A neutral La monovacancy (site 4 of 5) in tetragonal AlLa14Y in #123 (supercell of 32 atoms) was studied in r2SCAN+rVV10, where its density of states within about 0.4 eV of the Fermi energy equals 1.435 states/eV per atom.
monoclinic C3Si8Sn3 in #8 was studied in MS-PBEl, where its density of states within about 0.4 eV of the Fermi energy equals 0.179 states/eV per atom.
Neutral antisite Pt on the W sublattice in monoclinic Mo7Pt3W2 in #6 (supercell of 24 atoms) was studied in r2SCAN-L, where its density of states within about 0.4 eV of the Fermi energy equals 0.784 states/eV per atom.
Cd incorporated on the Zn sublattice in tetragonal Sc4Zn in #139 (1/5 substitution) was studied in optPBE-vdW, where its density of states within about 0.4 eV of the Fermi energy equals 1.523 states/eV per atom.
Within PBEsol, a neutral Mo monovacancy in cubic MoV4Zr in #216 (supercell of 24 atoms) is found to have a density of states within about 0.4 eV of the Fermi energy of 1.353 states/eV per atom.
Within PBEsol, a neutral Au vacancy (3-fold site) in Sr2Au6Ge3 in P31m (33-atom cell) is found to have a density of states within about 0.4 eV of the Fermi energy of 0.393 states/eV per atom.
Within LDA, trigonal IrNbO9W in #143 is found to have a density of states within about 0.4 eV of the Fermi energy of 0.375 states/eV per atom.
Ba2MgPd4Sb3 in P-4m2 was studied in r2SCAN+SOC, where its density of states within about 0.4 eV of the Fermi energy equals 0.445 states/eV per atom.
Pt substituting for Ni in Ba3Ni2O6 in I4/mmm (1 in 8) was studied in PBEsol, where its density of states within about 0.4 eV of the Fermi energy equals 0.611 states/eV per atom, its spin polarization P close to the Fermi level equals 1.40 %, its net μ_spin per cell equals 6.729 μ_B and its largest single-site spin moment (m_max) equals 0.736 μ_B.
A neutral As-on-Si antisite in TaVSi2As2 in P4mm (24-atom cell) was studied in MS-PBEl, where its density of states within about 0.4 eV of the Fermi energy equals 0.268 states/eV per atom.
triclinic B2CS3Zr6 in #2 was studied in OFR2, where its density of states within about 0.4 eV of the Fermi energy equals 0.336 states/eV per atom.
Within TM, a neutral Sb monovacancy in tetragonal Bi2SbSr4 in #122 (supercell of 28 atoms) is found to have a density of states within about 0.4 eV of the Fermi energy of 0.450 states/eV per atom.
N substituting for C in MgScZr2C in P4/mmm (1 in 6) was studied in r2SCAN, where its density of states within about 0.4 eV of the Fermi energy equals 0.549 states/eV per atom.
Within PBEsol, a neutral Y monovacancy in trigonal AlCuMg3PtY3 in #143 (supercell of 27 atoms) is found to have a density of states within about 0.4 eV of the Fermi energy of 0.726 states/eV per atom.
trigonal ordered Hf0.5Ti0.5Te2 in #164 was studied in r2SCAN+rVV10, where its density of states within about 0.4 eV of the Fermi energy equals 0.373 states/eV per atom.
Within HISS, Fe incorporated on the Ir sublattice (next to 3 Al and 6 Th) in trigonal AlIrTh in #157 (1/9 substitution) is found to have a density of states within about 0.4 eV of the Fermi energy of 0.469 states/eV per atom.
Within PBEsol, W substituting for Si in fluorite-type CoSi2 in Fm-3m (1 in 16) is found to have a density of states within about 0.4 eV of the Fermi energy of 0.357 states/eV per atom.
Within PBEsol, a neutral Pd monovacancy in rhombohedral Ba8CuPd3 in #166 (supercell of 24 atoms) is found to have a density of states within about 0.4 eV of the Fermi energy of 0.846 states/eV per atom.
1T-hafnium ditelluride was studied in rev-vdW-DF2 (remark: doubtful), where its density of states within about 0.4 eV of the Fermi energy equals 0.269 states/eV per atom.
Within HSE03, orthorhombic LaN4Ta2 in #63 is found to have a density of states within about 0.4 eV of the Fermi energy of 0.148 states/eV per atom.
A15 Nb3Te was studied in HSE03, where its density of states within about 0.4 eV of the Fermi energy equals 0.445 states/eV per atom.
monoclinic As7Cu6PbPt2Sr4 in #5 (dopants close together) was studied in BEEF-vdW, where its density of states within about 0.4 eV of the Fermi energy equals 0.387 states/eV per atom.
Within r2SCAN, trigonal HfP2Pd2 in #164 is found to have a density of states within about 0.4 eV of the Fermi energy of 0.537 states/eV per atom.
Neutral H at an interstitial site in trigonal ordered PtS0.5Se1.5 in #156 (supercell of 24 atoms) was studied in rev-vdW-DF2, where its density of states within about 0.4 eV of the Fermi energy equals 0.266 states/eV per atom.
Within r2SCAN, Ba incorporated on the Sr sublattice (site 2 of 2) in rhombohedral BiO6Sr3 in #148 (8.33% Ba substitution) is found to have a density of states within about 0.4 eV of the Fermi energy of 1.073 states/eV per atom.
Neutral interstitial Ca in tetragonal Ca2CoPt3Si4 in #115 (supercell of 30 atoms) was studied in r2SCAN, where its density of states within about 0.4 eV of the Fermi energy equals 0.393 states/eV per atom, its spin polarization P close to the Fermi level equals 2.17 % and its largest single-site spin moment (m_max) equals 0.903 μ_B.
Within GAM, a neutral Mo vacancy (site 3 of 3) in V3Mo5N8 in P-3m1 (32-atom cell) is found to have a density of states within about 0.4 eV of the Fermi energy of 0.499 states/eV per atom.
PtPd2In in P4/mmm was studied in r2SCAN, where its density of states within about 0.4 eV of the Fermi energy equals 0.735 states/eV per atom.
HfTi4NbN6 in P4mm was studied in HSE06, where its density of states within about 0.4 eV of the Fermi energy equals 0.325 states/eV per atom.
A neutral O vacancy in LiCo2O4 in Fd-3m (28-atom cell) was studied in PBEsol, where its density of states within about 0.4 eV of the Fermi energy equals 0.833 states/eV per atom, its spin polarization P close to the Fermi level equals -51.62 %, its net μ_spin per cell equals 3.973 μ_B and its largest single-site spin moment (m_max) equals 0.480 μ_B.
A neutral Zr monovacancy in cubic AuCu4Zr in #216 (supercell of 24 atoms) was studied in r2SCAN-L, where its density of states within about 0.4 eV of the Fermi energy equals 0.466 states/eV per atom.
Within HSE06, In incorporated on the Si sublattice (4-fold site) in rhombohedral CoGe2PdSi2 in #160 (1/8 substitution) is found to have a density of states within about 0.4 eV of the Fermi energy of 0.221 states/eV per atom.